PBEsol gives Sb(C) in 4H-silicon carbide in P63mc, No. 186 (4H polytype, C(h) site, neutral charge state, 1 unpaired electron) (remark: from a small supercell, whose images affect the defect strongly; sensitive to a small gap between the defect's levels) a smallest eigenvalue of the on-site force-constant matrix of Sb of 25.0 eV/Å², a middle eigenvalue of the on-site force-constant matrix of Sb of 25.5 eV/Å² and a largest eigenvalue of the on-site force-constant matrix of Sb of 25.9 eV/Å².
LAK with a full core hole on r²SCAN geometries gives the mean spectrum of 8 random O atoms in amorphous In-Ga-Zn oxide (In:Ga:Zn = 1:3:2) (defect-free, quenched sample 3, 1 eV broadening, energy scale calibrated to ZnO's measured peak) (remark: not checked against measurements; a learned potential made the glass) a peak absorption cross section at the oxygen K edge (1st peak out of 3) of 0.92 Mb, an O K-edge absorption cross section at the 2nd of 3 peaks of 0.70 Mb and an O K-edge XAS peak height (absolute cross section, 3rd of 3 peaks) of 0.64 Mb.
r²SCAN gives a Ga atom (neighbours O at 1.81, 1.85 and 1.88 Å; nearest metal Ga at 2.99 Å; 1.68 Å from the defect) with the most spin in its sphere at an O vacancy (charge +1; the missing O was bonded to 1 In and 2 Ga; nearest metals Ga at 1.6 Å, Ga at 1.7 Å, In at 2.6 Å, Ga at 3.3 Å and In at 3.7 Å) in amorphous InGaO_x (In/Ga = 1/5) (remark: not checked against measurements; a learned potential made the glass; this method's Ga and In couplings were 30 to 70% too small in two measured radicals; the isotropic part lacks core polarization; this form is never the stable one in HSE06) an a_iso for ⁶⁹Ga of 1850 MHz, a principal ⁶⁹Ga hyperfine coupling constant of smallest magnitude of 1780 MHz, a ⁶⁹Ga hyperfine tensor eigenvalue of second-largest magnitude of 1781 MHz and a gallium-69 principal hyperfine parameter A of largest magnitude of 1989 MHz.
r²SCAN+rVV10 gives a gain peak (mostly the C-H stretch of CH3 bonded to N) in the infrared difference spectrum (after less before, reacting groups only, field normal to the surface, 20 cm-1 line width) of the step N-H* + SiMe3(NMe2) → N-SiMe2(NMe2)* + CH4 on (0001) face of beta-Si3N4 carrying 6.0 NH2 sites and 6.0 NH sites per nm² (A_cell = 1.5 nm²) (remark: not checked against measurements; the product may have lower forms) an IR band strength gained per cell, quoted for a single line with the same peak height of 99 km/mol.